Computed values

Compound; Case; Functional; Remark; Quadrupole coupling C_Q of ¹⁷O [MHz]; Field-gradient asymmetry η
InGaZnO4 (amorphous, low density, 4.75 g/cm³); "O atom (of a hydroxyl; neighbours In at 2.18 Å (which has 5 O), In at 2.20 Å (6 O); H at 0.970 Å; 0.97 Å from the defect) at interstitial H (charge +1; as a hydroxyl; nearest metals In at 2.6 Å, In at 2.6 Å, Ga at 2.8 Å, Zn at 3.4 Å and In at 3.5 Å)"; r2SCAN; "such values missed their lab check; a learned potential made the glass"; -6.50; 0.45